First-principles data

We ran r2SCAN on ordered Ba₀.₅Sr₀.₅ (Pm-3m, #221) and found that its mass density is 3.08 g/cc, its cohesive energy E_c is 1.90 eV atom⁻¹ and its density of states at the Fermi energy is 1.33 per eV per atom.

When BaZnPF (P4/nmm, #129) is calculated with a fit to the RPA's screening (on r2SCAN's bands), the screening wavenumber is 1.25 Å⁻¹.